- Al2O3, struck Al lattice atom, corundum lattice, 190-atom box at 0 K, 29.7 eV transferred to an atom with 6 bonds to O, knocking it away from a bond partner roughly 3° off their bond line, 14° from heading straight at a bonded atom, inclined 61° to the c-axis, O atom 1.9 Å ahead lying 0.5 Å off the initial line of flight, single simulation: PBEsol on r2SCAN geometries (remark: not checked against measurements) trajectory's peak potential energy above that of the defect-free crystal 22.52 eV
- protolysis reaction NbF5(g) + (CH3)3CNH2(g) → Nb((CH3)3CNH)F4(g) + HF(g): ωB97X-D3(BJ) d(Nb-F) for the reacting bond of reactant 1 1.87 angstrom, BO_Mayer(Nb–F) of the reacting bond in reactant 1 0.93, net charge on the Nb atom in reactant 1 by Hirshfeld partitioning 1.16 e, reacting H-N bond distance in reactant 2 1.02 angstrom, Mayer bond order of the reacting H-N bond in the second reactant 0.99
- reaction Ru(C6H6)(chd)* → Ru(cyclo[CCHCHCHCHCH])(chd)* + H* on Ru(0001) precovered with 7.5 H per nm², 1.59 nm² cell, chd: 1,3-cyclohexadiene: RPBE//rev-vdW-DF2 (remark: the reactant is unbound in this method, so this means little) transition-state energy relative to the adsorbed reactant 0.58 eV
- bare Co(0001) slab, tricarbonyl(trimethylenemethane)ruthenium adsorbed on a full inhibitor layer of 3-hexyne (bound by hexyne → C6H9* + ½ H2; 3.4 per nm²), less one molecule per cell,, A = 1.47 nm², P = 10 Pa: transition-state theory on rev-vdW-DF2//r2SCAN+rVV10 (remark: not checked against measurements; the reference layer relaxed to a lower form; with estimated vibrations) common logarithm of the fraction of sites occupied by the intact molecule at equilibrium at 250 °C, disregarding reactions -5.6
- InGaZnO4 (space group P2/m), Mn on Ga's site, Ga and Zn ordered in rows, charge 0, spin 2, about Cs symmetry: DD-PBE0 on HSE06 geometries spin population summed over all Ga atoms 0.01 electrons, spin population summed over all In atoms 0.01 electrons, spin population summed over all Mn atoms 3.77 electrons, spin population summed over all O atoms 0.18 electrons, spin population summed over all Zn atoms 0.02 electrons
- clean GaAs(001)-c(4×4)β surface, reaction AsH3(g) → AsH2* + H* (dissociative adsorption) at the two atoms of one dimer (bare As and bare As), central member of a block of dimers, supercell area 1.28 nm²: RPBE//r2SCAN+rVV10 (remark: not checked against measurements; other bonds change too) reaction energy from separated reactants to product 1.32 eV
- amorphous Si2N2O with surface coverages of 1.7 nm⁻² for NH2, 3.4 nm⁻² for OH and 3.4 nm⁻² for NH, reaction N-H* + Si3H8 → N-SiH2(SiH3)* + SiH4, A = 1.18 nm², P = 10 Pa: transition-state theory on r2SCAN+rVV10 (remark: this method missed its lab check on sticking probabilities; its edge-sharing tetrahedra may be unusually reactive; one patch of a glass that a learned potential made; the slab has a lower form; with estimated vibrations) log10 of the site-normalised net rate (s⁻¹) at 150 °C, parallel reactions not considered -15.4, log10 of the site-normalised net rate (s⁻¹) at 250 °C, parallel reactions not considered -12.7, log10 of the site-normalised net rate (s⁻¹) at 350 °C, parallel reactions not considered -10.8, log10 of the site-normalised net rate (s⁻¹) at 450 °C, parallel reactions not considered -9.5
- Nb (space group Im-3m), substitutional In on the Nb site at the maximum of the generalized stacking fault energy (GSFE) curve for 1/2[1-11] slip on the (110) plane: r2SCAN meta-GGA net atomic charge of In from Bader analysis, site nearest the fault plane -0.71 e, d_min(In–X) at the site nearest the fault plane, X = any neighboring atom 2.896 angstrom, net atomic charge of In from Bader analysis, far from the fault -0.75 e, In nearest-neighbour distance far from the fault plane 2.952 angstrom, ΔV_rel at a site remote from the fault plane 3.0 Å3
- Si(100)-(2×1), with one H on each dimer atom, band of the antisymmetric Al-C stretch of CH3 bonded to Al (mixed with the rock of CH3 bonded to Al; one mode per cell) at the reacting site after the step Si-H* + AlMe3 → Si-AlMe2* + CH4, 1.2 nm² cell: DFT (PBEsol) (remark: not checked against measurements; the product may have lower forms) integrated IR absorption intensity per cell, polarised along the surface normal 0.6 km/mol
- the gas-phase dissociative ionization e⁻ + OAc → CO2 + CH3⁺ + 2 e⁻, parent molecule: the neutral radical of the acetato ligand: B2GP-PLYP-D3(BJ)//ωB97X-D3(BJ) (remark: not checked against measurements) thermochemical threshold Eth(0 K) 9.07 eV
- SiH/NiSi(111), Ni/Si-terminated surface, surface cell area 1.16 nm²: rev-vdW-DF2 (remark: lies above a mixture of thinner and denser layers in rev-vdW-DF2) electron work function at a surface coverage of 3.5 nm⁻² 4.53 eV, average net Bader charge on each adsorbate at 3.5 nm^-2 0.03 e, electron work function at a surface coverage of 5.2 nm⁻² 4.62 eV, average net Bader charge on each adsorbate at 5.2 nm^-2 0.08 e
- Ir(111), with a quarter layer of O in fcc hollows (2×2), F atom (bonded to N; one of 3 alike) of intact adsorbed NF3, coverage 0.98 per nm²: r2SCAN on r2SCAN+rVV10 geometries (remark: at best metastable, as a reacted form is lower) ground-state partial charge on F from Bader analysis -0.27 e, net Bader charge of the core-ionized fluorine atom, core-hole charge included 0.14 e, number of electrons gained by the adsorbate on core-hole formation from Bader analysis, which overestimates the charge transfer 0.76